[DFT-LDA] Al3Co (0001) surface (P63/mmc, hexagonal), d_slab = 7.5 Å: density of electronic states g(E) within roughly 0.2 eV on either side of the Fermi level = 0.598 states/eV per atom
[PET-OMat-S (machine-learned potential)] Ga4AuPd3La2 (P-4m2, tetragonal), Au_La (q = 0), 30-atom host supercell, chemical potentials taken from the elemental phases: ΔEf = 2.8 eV
[DFT (PBEsol)] CoAl (P3m1), (11-20) surface, 5.3 Å film (remark: doubtful): density of electronic states g(E) within roughly 0.2 eV on either side of the Fermi level = 0.964 states/eV per atom, spin polarisation near the Fermi level = -45.38 %
[revTPSS] ScRa2SbO6 (Fm-3m, cubic): average volume per atom = 14 A^3/atom